Calculated properties

crystal	system	functional	remark	Sc incorporation energy from bixbyite Sc<sub>2</sub>O<sub>3</sub> with monoclinic ZrO<sub>2</sub> formed [eV per Sc]	E<sub>vac</sub> offset change vs. undoped film (dopant-side face − far face) [eV]
isolated slab with 6 metal-atom layers built from bulk ferroelectric Pca21 ZrO<sub>2</sub> in the (100) orientation	polar axis c, 1×2 cell, bare, doped with 2 Sc for Zr and 1 O vacancy per 51 Å² cell, dopants in the second cation layer	LDA on r2SCAN+rVV10 geometries	not checked against measurements; includes a move of the O vacancy to the surface	0.268	0.08